DFT results

[rev-vdW-DF2] surface reaction HN(CH3)2_ads → N(CH3)2_ads + H_ads on C54-type TiSi2(131) terminated by both Si and Ti atoms (axis convention a < b < c): N-H distance in the transition state (breaking bond) = 1.51 Å, magnitude of the transition state's imaginary frequency (rigid slab) = 1037 cm-1, net Bader charge on the adsorbate in the transition state = -0.44 e, zero-point correction to the forward barrier = -0.23 eV
[r2SCAN+rVV10//rev-vdW-DF2] reaction Ta(NH2)Cp(CO)* → TaCp(CO)* + NH2* on N-terminated ε-TaN(10-11) (remark: this method puts whole depositions too far uphill): reaction energy (each species adsorbed separately) = -0.68 eV
[r2SCAN+rVV10 on r2SCAN geometries] Si (Fd-3m), (111) cleavage through a layer of interstitial Li, 1.95 Li per nm² or 1 per 4 primitive cells of the plane, neutral cell, cut between atomic planes 2.36 Å apart (remark: not checked against measurements; may depend on the slab's thickness; less certain, as the guest may lift the face's reconstruction): change in the relaxed work of separation per Li atom (its segregation energy from the crystal to the new surface, negative if it embrittles) = -1.32 eV, relative change in the relaxed work of separation (from the pure crystal's) = -12.5 %, relaxed work of separation (both faces together) = 2.89 J/m²
[ωB97M-V//ωB97X-D3(BJ)] the gas-phase dissociative electron attachment e⁻ + ZrCl2(NMe2) → ZrCl(NMe2)⁻ + Cl (remark: not checked against measurements): thermochemical threshold energy at 0 K = 4.57 eV
[DFT (LDA)] wurtzite AlN doped with 8.33% Gd on the cation sites, (0001) film at 0% biaxial strain, one quasi-random Al44Gd4N48 cell (remark: not checked against measurements): longitudinal sound speed along c at open circuit = 9.41 km/s
[DD-PBE0 on HSE06 geometries] 4H-SiC, nickel incorporated on the silicon sublattice (Ni(Si)), 4H polytype, charge +1, spin 1/2, on the hexagonal site of Si, about Cs symmetry, nucleus: Ni with 4 C at 1.92 to 1.94 Å, part of the defect and with the most spin (remark: not checked against measurements): quadrupole coupling eQVzz/h of ⁶¹Ni = -39.1 MHz
[rev-vdW-DF2//r2SCAN+rVV10] SiH3(NMe2) adsorbed on bare Si0.5Ge0.5(100), with buckled dimers (p(2×2)), coverage 0.82 per nm², reacted: split into SiH3 (on Ge) and C2H6N (on Si), 1 Si-N bond opened (remark: the same calculation in r2SCAN+rVV10 missed its lab check; one random arrangement of the alloy; other products may be lower): reactive adsorption energy from the gas (negative if exothermic) = -1.77 eV
[r2SCAN+rVV10] Ge-doped wurtzite GaN with Ge on 18.8% of cation sites and charge-compensating vacancies on 6.25% of cation sites, stress-free, one quasi-random Ga36Ge9N48 cell, uniform polarization reversal through the layered hexagonal structure (remark: this method missed its lab check; real films switch at far lower fields): intrinsic coercive field from the path's steepest slope (forward) = 38.2 MV/cm, intrinsic coercive field from the path's steepest slope (backward) = 38.2 MV/cm